{"compound": "cuprite (Cu₂O)", "system": "chlorine substituting for oxygen (Cl_O), spin-polarized, total moment 1 μB at charge state 0 and 0 μB at charge state -1, not the lowest-energy structure but a metastable one at charge state 0", "method": "HISS + one-dimensional multiphonon theory with HSE06 coupling", "remark": "it has rearranged away from the named sites; one charge is never the lowest (negative U); one vibration describes it poorly; from an extrapolated curve; other routes probably dominate; such values missed their lab check badly, and real capture can be far faster", "hole-capture cross section of the -1 charge state at 300 K, direct multiphonon process [cm²]": 4.2e-18}
{"compound": "wurtzite AlN", "system": "palladium substituting for aluminum (Pd_Al), overall spin moment 3 μB when the defect charge is 0, 2 μB when it is -1", "method": "HSE06 + one-dimensional multiphonon theory", "remark": "other routes probably dominate; such values missed their lab check badly, and real capture can be far faster", "hole-capture cross section of the -1 charge state at 300 K, direct multiphonon process [cm²]": 2.2e-24, "hole-capture cross section of the -1 charge state at 150 K, direct multiphonon process [cm²]": 1.9e-24, "hole-capture cross section of the -1 charge state at 450 K, direct multiphonon process [cm²]": 5.9e-24, "nonradiative hole capture coefficient at 300 K, direct multiphonon emission, for a centre initially in charge state -1 [cm³/s]": 2e-17, "activation energy of the hole capture cross section near 300 K for charge state -1 [eV]": 0.04}